Simulation summary

At the r²SCAN+rVV10 shifted to the HSE06 gap level, RbLuMgS3 (Cmcm) shows a direct absorption onset at α = 1 μm⁻¹ of 4.07 eV, a calculated absorption threshold measured from the band-gap energy of 0.11 eV, a direct absorption onset at α = 10 μm⁻¹ of 4.55 eV, a direct optical absorption coefficient α at λ = 589 nm of 0.00 per μm and an ideal solar cell efficiency for a 0.5 μm thick absorber with direct absorption only of 0.0 %.